Simulation summary

Compound	Symmetry	Case	Theory	Remark	Result
TaN	P-6m2	randomly distributed substitutional Al on Ta sites, 2.9 defects per 100 lattice sites, i.e. 6% of the Ta sublattice	r²SCAN on PBEsol geometries	-	approx. Ta share of PDOS(EF) 88 %; approx. N share of PDOS(EF) 10 %; approx. Al share of PDOS(EF) 1 %
gas-phase reaction MoHCp(CO)3 → MoHCp(CO)2 + CO	-	-	r²SCAN-D4//PBE0-D3(BJ)	the same calculation in ωB97M-V missed its lab check; a ground state's spin is unsure	ΔHr(T = 298 K) 235.9 kJ mol⁻¹
planar-constrained hexagonal h-AlN with 4.17% of the cations replaced by Er	-	relaxed lattice parameters and positions (zero stress), one Al46Er2N48 SQS, no configurational averaging	r²SCAN+rVV10	not checked against measurements	a-axis lattice parameter 3.318 Å; unit-cell parameter c 4.186 Å
EI fragmentation InCl3(AsH3) + e⁻ → [AsH3]⁺ + InCl3 + 2e⁻ (gas phase)	-	-	ωB97M-V//ωB97X-D3(BJ)	not checked against measurements	thermodynamic threshold energy at 0 K 10.28 eV